Computed values

Within r²SCANh, Ba<sub>24</sub>CrHf<sub>5</sub>O<sub>36</sub> [P-1] is found to have an E<sub>f</sub> of -3.1 eV atom⁻¹. Within HSE06 hybrid DFT, TaNbO4 [P21/c] is found to have an E<sub>f</sub> of -2.7 eV atom⁻¹. Ca4ZnSe5 [R3m] was studied in r²SCAN+rVV10, where its E<sub>f</sub> equals -1.7 eV atom⁻¹. Mn6GeSi [C2/m] was studied in r2SCAN meta-GGA, where its E<sub>f</sub> equals -0.2 eV atom⁻¹. HgZnSe<sub>2</sub> [I-42d] was studied in r2SCAN meta-GGA, where its E<sub>f</sub> equals -0.5 eV atom⁻¹. ZrNb<sub>3</sub>P<sub>4</sub> [Pm-3m] (no spin) was studied in r2SCAN meta-GGA, where its E<sub>f</sub> equals -0.9 eV atom⁻¹. Within r²SCAN+rVV10, LiZnGe [P-6m2] is found to have an E<sub>f</sub> of -0.3 eV atom⁻¹. Within HSE06 hybrid DFT, Na2UO4 [Pbam] is found to have an E<sub>f</sub> of -2.8 eV atom⁻¹. When it is measured, the formation enthalpy is -1897.7 kJ/mol (α, 298.15 K, solution calorimetry). As<sub>4</sub>Se<sub>4</sub> (arsenic monoselenide) [P2<sub>1</sub>/c] was studied in r²SCAN+D4, where its E<sub>f</sub> equals -0.1 eV atom⁻¹. Experiment gives it a formation enthalpy of -154 kJ/mol, or -0.2 eV/atom (monoclinic, 298.15 K). Cu<sub>18</sub>Sc<sub>17</sub>SbO<sub>36</sub> [P-3m1] was studied in r²SCANh, where its E<sub>f</sub> equals -2.5 eV atom⁻¹. Dy<sub>3</sub>CoO<sub>6</sub> [Cmc2<sub>1</sub>] was studied in r2SCAN meta-GGA, where its E<sub>f</sub> equals -3.2 eV atom⁻¹. monoclinic TaPaO5 [C2/c, monoclinic] was studied in r2SCAN meta-GGA, where its E<sub>f</sub> equals -3.5 eV atom⁻¹. Within r2SCAN meta-GGA, Li2Mn2C12O12·2H2O [P21/c] is found to have an E<sub>f</sub> of -1.1 eV atom⁻¹. Sr<sub>3</sub>GeO<sub>5</sub> [I4cm] was studied in r2SCAN meta-GGA, where its E<sub>f</sub> equals -2.8 eV atom⁻¹. In<sub>2</sub>SeS<sub>2</sub> [I4<sub>1</sub>/amd] was studied in r2SCAN meta-GGA, where its E<sub>f</sub> equals -0.7 eV atom⁻¹. Hf<sub>5</sub>Ge<sub>3</sub> [P6<sub>3</sub>/mcm] was studied in r²SCAN+rVV10, where its E<sub>f</sub> equals -0.8 eV atom⁻¹. Within r2SCAN meta-GGA, pseudowollastonite-type SrGeO3 [C2/c] is found to have an E<sub>f</sub> of -2.5 eV atom⁻¹. Within r²SCAN+rVV10, ScGa3N4 [Cm] is found to have an E<sub>f</sub> of -1.0 eV atom⁻¹. Within r²SCAN+U, olivine-type CaFeSiO<sub>4</sub> is found to have an E<sub>f</sub> of -2.8 eV atom⁻¹. Within r2SCAN meta-GGA, Rh<sub>5</sub>Pt<sub>2</sub> [I4/mmm] is found to have an E<sub>f</sub> of 0.0 eV atom⁻¹. Within HSEsol, PbSnTeSe [R3m] is found to have an E<sub>f</sub> of -0.4 eV atom⁻¹. Sc5SeS4 [R-3m] was studied in r2SCAN meta-GGA, where its E<sub>f</sub> equals -2.0 eV atom⁻¹. 3R-tungsten disulphide was studied in r²SCAN+D4, where its E<sub>f</sub> equals -0.9 eV atom⁻¹. When WS2 (P63/mmc) is measured, the formation enthalpy is -62 kcal/mol (298 K). HfRuGe [P-62m] was studied in r2SCAN meta-GGA, where its E<sub>f</sub> equals -0.8 eV atom⁻¹.